First-principles data

We ran rMS-RPBEl on a (0001)-oriented Ta2W5 surface (R-3m, #166) (thickness t = 19.3 Å) and found that its average DOS within approximately ±0.2 eV of the Fermi level is 0.616 states/eV per atom.

We ran r2SCAN+rVV10 on HfNiSi3 (Cmmm, #65) and found that its average DOS within approximately ±0.2 eV of the Fermi level is 0.189 states/eV per atom.

When La2Ir2Cu (Immm, #71) is calculated with HSE06 hybrid DFT, the average DOS within approximately ±0.2 eV of the Fermi level is 0.437 states/eV per atom.

We ran DFT (PBEsol) on a (1 1 0)-oriented Sc3BiTe2 surface (I4/mmm, #139) (thickness t = 11.7 Å) and found that its average DOS within approximately ±0.2 eV of the Fermi level is 0.638 states/eV per atom.

We ran WC on a (0 0 1)-oriented TiNiP surface (Pnma, #62) (thickness t = 13.7 Å) and found that its average DOS within approximately ±0.2 eV of the Fermi level is 0.892 states/eV per atom.

We ran DFT-LDA on a (1 1 0)-oriented NaCl-type gadolinium phosphide surface (thickness t = 10.0 Å) and found that its average DOS within approximately ±0.2 eV of the Fermi level is 0.299 states/eV per atom and its largest on-site spin moment is 7.185 μ_B.

When a (10-10)-oriented Fe6Ge2P surface (P-62m, #189) (thickness t = 5.5 Å) is calculated with HSE06 hybrid DFT, the average DOS within approximately ±0.2 eV of the Fermi level is 0.338 states/eV per atom, the spin polarisation in the vicinity of the Fermi level is -22.75 % and the largest on-site spin moment is 3.140 μ_B.

We ran DFT (PBEsol) on CoCu3In6 (P3m1, #156) and found that its average DOS within approximately ±0.2 eV of the Fermi level is 0.330 states/eV per atom.

We ran HSE06 hybrid DFT on a film, in (110) orientation, of AuAg8 (≈12-Å-thick layer, film plane {100} in the underlying cubic frame, outermost Ag exchanged for In) and found that its average DOS within approximately ±0.2 eV of the Fermi level is 0.320 states/eV per atom.

We ran HSE03 on LaNi4Zn2 (I4/mmm, #139) and found that its average DOS within approximately ±0.2 eV of the Fermi level is 0.451 states/eV per atom.

We ran HSE12s+SOC on a (11-20)-oriented TiTaAlN surface (P-6m2, #187) (thickness t = 7.5 Å) and found that its average DOS within approximately ±0.2 eV of the Fermi level is 0.442 states/eV per atom.

When the (101) surface of Sc5Ru4Rh (P4/mmm) (9.3 Å film) is calculated with optB86b-vdW, the average DOS within approximately ±0.2 eV of the Fermi level is 0.948 states/eV per atom.

We ran DFT (PBEsol) on a (1 0 0)-oriented LaPdCuSn2 surface (P21/m, #11) (thickness t = 9.1 Å) and found that its average DOS within approximately ±0.2 eV of the Fermi level is 0.618 states/eV per atom.

We ran HSE06 hybrid DFT on Ni (nickel) (R-3m, #166) and found that its average DOS within approximately ±0.2 eV of the Fermi level is 0.369 states/eV per atom, its spin polarisation in the vicinity of the Fermi level is -42.09 % and its largest on-site spin moment is 1.046 μ_B. In experiments on Ni (fcc, Fm-3m), the ordered moment is 0.6 μB (for Ni, 0 K, neutron diffraction).

We ran DFT (PBEsol) on a (1 1 0)-oriented Sc3In2Te6 surface (C2/m, #12) (thickness t = 17.8 Å) and found that its average DOS within approximately ±0.2 eV of the Fermi level is 0.270 states/eV per atom.

When a (0 0 1)-oriented Au4Al surface (P213, #198) (thickness t = 6.9 Å) is calculated with DFT (PBEsol) (remark: doubtful), the average DOS within approximately ±0.2 eV of the Fermi level is 0.374 states/eV per atom.

When the (100) surface of YbNi2Si2 (I4/mmm) (3.9 Å film) is calculated with r2SCAN meta-GGA (remark: doubtful), the average DOS within approximately ±0.2 eV of the Fermi level is 1.437 states/eV per atom.

We ran r2SCAN meta-GGA on a (10-10)-oriented La3BiSe2 surface (P-3m1, #164) (thickness t = 3.8 Å) (remark: doubtful) and found that its average DOS within approximately ±0.2 eV of the Fermi level is 0.157 states/eV per atom.

We ran DFT (PBEsol) on Co8N (Fm-3m, #225) and found that its average DOS within approximately ±0.2 eV of the Fermi level is 1.116 states/eV per atom, its spin polarisation in the vicinity of the Fermi level is -54.15 %, its G_VRH is 114.4 GPa, its Hill Young's modulus E_H is 297.6 GPa, its second-order elastic constant C11 is 369.4 GPa and its second-order elastic constant C12 is 189.0 GPa.

When a (0001) film of Ti3Mo2 (about 9 Å thick ({111} on the underlying cubic axes), with Mn for the outermost Ti) is calculated with HSE12s, the average DOS within approximately ±0.2 eV of the Fermi level is 0.551 states/eV per atom.

When Au2In2Bi (Cmc21, #36) is calculated with PBEsol+D3(BJ), the average DOS within approximately ±0.2 eV of the Fermi level is 0.315 states/eV per atom.

We ran SG4 on a (11-20)-oriented Mg4IrPtAl2 surface (P-6m2, #187) (thickness t = 8.6 Å) and found that its average DOS within approximately ±0.2 eV of the Fermi level is 0.579 states/eV per atom.

We ran DFT (PBEsol) on a (1 1 0)-oriented LaYGa2 surface (P4/mmm, #123) (thickness t = 20.5 Å) and found that its average DOS within approximately ±0.2 eV of the Fermi level is 0.555 states/eV per atom.

We ran r2SCAN+SOC on a (0 0 1)-oriented Ti4Pd surface (I4/mmm, #139) (thickness t = 8.5 Å) and found that its average DOS within approximately ±0.2 eV of the Fermi level is 1.120 states/eV per atom.